Calculations on BiPbK (Pnma) with r2SCAN+rVV10 yield a bulk elastic modulus of 22 GPa. Calculations on Sr2Pd2Sb (C2/c) with r2SCAN+rVV10 yield a net spin moment of 0.0 Bohr magnetons per atom. Calculations on VKCsF7 (P2_1/m) with r2SCAN+U yield a volumetric mass density of 3.34 g cm⁻³ and a ΔE vs. competing phases of 34 meV atom⁻¹. Calculations on Th3Al4 (Immm) with DFT-r2SCAN yield a volumetric mass density of 7.44 g cm⁻³, a ΔE vs. competing phases of 15 meV atom⁻¹, an atomization energy per atom of 5.01 eV per atom and a density of states at the Fermi energy of 0.49 per eV per atom. Calculations on Al2FeMn (I4/mmm) with DFT-r2SCAN yield an average volume per atom of 13 Å³ per atom. Calculations on LiEuP (P63/mmc) with DFT-r2SCAN yield a shear modulus of elasticity of 43 GPa and a tensile modulus of 101 GPa. With DFT-r2SCAN, we obtain for AuGd3N (Pm-3m) a formation energy from the elements of -1.0 eV per atom. Calculations on CoMnSmSiC (Amm2) with DFT-r2SCAN (remark: 4f moments left out) yield a highest magnetic moment on any atom of 2.10 μ_B, a magnetic polarization J of 0.00 T, a magnitude of the spin polarization at the Fermi level of 0.0 % and an energy change from FM to the most stable non-FM ordering of -9 meV per magnetic atom.